Density: calculated and measured

Na3AuO3 (P42/mnm)
- expt.: 5.2 g/cm³
- calculated, DFT (r2SCAN): 5.28 g/cm³
- calculated, DFT (PBEsol): 5.214 g/cm³

Zr6CoAl2 (P-62m)
- expt.: 6.08 g/cm³ (β1-K2UF6 type, X-ray density, X-ray powder diffraction)
- calculated, DFT (r2SCAN): 6.04 g/cm³
- calculated, DFT (PBEsol): 6.24 g/cm³

BaGe2 (Pnma)
- expt.: 5.14 g/cm³ (orthorhombic BaSi2 type)
- calculated, r2SCAN+rVV10: 5.22 g/cm³
- calculated, r2SCANh: 5.11 g/cm³
- calculated, hybrid DFT (HSE06): 5.12 g/cm³
- calculated, DFT (r2SCAN): 5.1 g/cm³
- calculated, DFT (PBEsol): 5.42 g/cm³
- calculated, HSEsol: 5.33 g/cm³

Fe2SiO4 spinel
- expt.: 4.848 g/cm³ (spinel, from X-ray cell)
- expt.: 4.85 g/cm³ (spinel)
- expt.: 4.849 g/cm³ (γ (spinel), 296 K, X-ray diffraction)
- calculated, DFT (r2SCAN): 4.95 g/cm³
- calculated, DFT (PBE): 4.816 g/cm³
- calculated, DFT-LDA: 5.128 g/cm³
- calculated, PBE+U: 4.66 g/cm³
- calculated, r2SCAN+U: 4.82 g/cm³
- calculated, hybrid DFT (HSE06): 4.85 g/cm³
- calculated, DFT (PBEsol): 4.936 g/cm³

MnMoO4 (C2/m)
- expt.: 4.05 g/cm³ (monoclinic, 298 K)
- expt.: 4.02 g/cm³ (α)
- expt.: 4.178 g/cm³ (α, from lattice constants)
- calculated, r2SCAN+U: 4.44 g/cm³

β-Mg2V2O7
- expt.: 3.1 g/cm³ (triclinic, observed density)
- expt.: 3.26 g/cm³ (triclinic, from X-ray cell)
- calculated, DFT (PBEsol): 3.287 g/cm³
- calculated, DFT (r2SCAN): 3.285 g/cm³
- calculated, hybrid DFT (HSE06): 3.259 g/cm³

Ca5Al2Sb6 (Pbam)
- expt.: 4.26 g/cm³ (Ca5Ga2As6 type, single crystal, directly measured density, not X-ray)
- expt.: 4.31 g/cm³ (theoretical density from unit cell)
- calculated, DFT (r2SCAN): 4.29 g/cm³
- calculated, HSE06+D3: 4.59 g/cm³
- calculated, r2SCAN+rVV10: 4.35 g/cm³
- calculated, hybrid DFT (HSE06): 4.29 g/cm³

PtHg2 (P4/mmm)
- expt.: 15.6 g/cm³ (PtHg2 type, tetragonal, calculated from lattice parameters)
- calculated, DFT (PBE): 14.28 g/cm³
- calculated, DFT (r2SCAN): 14.77 g/cm³
- calculated, DFT (PBEsol): 15.02 g/cm³